[DFT-LDA] tetragonal HfN₂OZr in I4mm, #107 (remark: doubtful: it includes the strain energy of another functional's geometry): ΔE_mix vs. I4/mmm Zr₂N₂O and I4/mmm Hf₂N₂O = 1.246 meV/atom